ferroelectric orthorhombic HfO<sub>2</sub>, F<sub>O</sub>–Ti<sub>Hf</sub>, charge -1, spin 1, on the O site with 3 Hf at a mean 2.10 Å, about C1 symmetry, nucleus: O with 3 Hf at 2.10 to 2.16 Å and 1 Ti at 2.19 Å, 2.19 Å from the atom with the most spin by HSE06 (remark: the electron may be partly the host's own) => Fermi contact hyperfine coupling a<sub>iso</sub> of ¹⁷O 1.14 MHz, ¹⁷O dipolar hyperfine coupling T (A∥ = a<sub>iso</sub> + 2T) -1.12 MHz, integrated spin magnetization in the atom's Voronoi volume 0.037 electrons, site-projected net spin of p character (PAW sphere) 0.005 electrons
HfSiO<sub>4</sub> (I4<sub>1</sub>/amd, no. 141), point defect Mn<sub>Hf</sub>, charge +1, spin 2, about Cs symmetry, nucleus: O with 1 Si at 1.66 Å and 1 Hf at 2.16 Å, 2.92 Å from the atom with the most spin by HSE06 (remark: the ground state is unsure) => Fermi contact hyperfine coupling a<sub>iso</sub> of ¹⁷O -12.5 MHz, ¹⁷O dipolar hyperfine coupling T (A∥ = a<sub>iso</sub> + 2T) -28.8 MHz, quadrupolar coupling constant χ of oxygen-17 -12.6 MHz, asymmetry parameter η 0.68, integrated spin magnetization in the atom's Voronoi volume 0.734 electrons, s contribution to the site's PAW-sphere spin magnetisation 0.012 electrons
m-ZrO<sub>2</sub>, N<sub>O</sub>–Ta<sub>Zr</sub>, charge -1, spin 1/2, on the O site with 4 Zr at a mean 2.21 Å, about C1 symmetry, nucleus: O with 3 Zr at 2.15 to 2.28 Å and 1 Ta at 2.26 Å, 2.26 Å from the atom with the most spin by HSE06 => Fermi contact hyperfine coupling a<sub>iso</sub> of ¹⁷O 0.47 MHz, ¹⁷O dipolar hyperfine coupling T (A∥ = a<sub>iso</sub> + 2T) -3.14 MHz, quadrupolar coupling constant χ of oxygen-17 0.82 MHz, asymmetry parameter η 0.61, integrated spin magnetization in the atom's Voronoi volume 0.029 electrons, site-projected net spin of p character (PAW sphere) 0.006 electrons
sapphire (Al<sub>2</sub>O<sub>3</sub>), point defect Cr<sub>Al</sub>, charge -1, spin 2, about C1 symmetry, nucleus: O with 3 Al at 1.80 to 1.91 Å and 1 Cr at 2.02 Å, 2.02 Å from the atom with the most spin by r²SCAN on HSE06 geometries (remark: in a test radical the isotropic part was over 25% off the all-electron value) => Fermi contact hyperfine coupling a<sub>iso</sub> of ¹⁷O -6.23 MHz, ¹⁷O dipolar hyperfine coupling T (A∥ = a<sub>iso</sub> + 2T) -0.50 MHz
β-Ga<sub>2</sub>O<sub>3</sub> (C2/m, no. 12), Al<sub>Ga</sub>–Li<sub>Ga</sub>, charge +1, spin 3/2, on the Ga site with 4 O at a mean 1.84 Å and the Ga site with 6 O at a mean 2.00 Å, about C1 symmetry, nucleus: O with 3 Ga at 1.85 to 2.01 Å, 4.93 Å from the atom with the most spin by DD-PBE0 on HSE06 geometries (remark: the ground state is unsure) => Fermi contact hyperfine coupling a<sub>iso</sub> of ¹⁷O -12.1 MHz, ¹⁷O dipolar hyperfine coupling T (A∥ = a<sub>iso</sub> + 2T) -7.95 MHz, quadrupolar coupling constant χ of oxygen-17 3.35 MHz, integrated spin magnetization in the atom's Voronoi volume 0.134 electrons
ordered Hf<sub>0.5</sub>Zr<sub>0.5</sub>O<sub>2</sub> (Pc, no. 7), Si<sub>Hf</sub>–Sr<sub>Hf</sub>, polar orthorhombic phase, Hf and Zr in alternate (001) planes, charge -1, spin 1/2, about C1 symmetry, nucleus: O with 1 O at 2.07 Å, 1 Hf at 2.14 Å and 2 Zr at 2.15 to 2.27 Å, with the most spin by DD-PBE0 on HSE06 geometries (remark: this charge is never the stable one) => Fermi contact hyperfine coupling a<sub>iso</sub> of ¹⁷O -75.2 MHz, ¹⁷O dipolar hyperfine coupling T (A∥ = a<sub>iso</sub> + 2T) -93.7 MHz, quadrupolar coupling constant χ of oxygen-17 -9.42 MHz, integrated spin magnetization in the atom's Voronoi volume 0.587 electrons
cubic Y<sub>2</sub>O<sub>3</sub> (Ia-3, no. 206), V<sub>O</sub>–V<sub>Y</sub>, charge -2, spin 1/2, on the Y site with 6 O at a mean 2.28 Å, about C1 symmetry, nucleus: O with 4 Y at 2.25 to 2.35 Å, 2.35 Å from the atom with the most spin by HSE06 => Fermi contact hyperfine coupling a<sub>iso</sub> of ¹⁷O -11.5 MHz, ¹⁷O dipolar hyperfine coupling T (A∥ = a<sub>iso</sub> + 2T) -2.57 MHz, quadrupolar coupling constant χ of oxygen-17 0.49 MHz, asymmetry parameter η 0.74, integrated spin magnetization in the atom's Voronoi volume 0.044 electrons, s contribution to the site's PAW-sphere spin magnetisation 0.001 electrons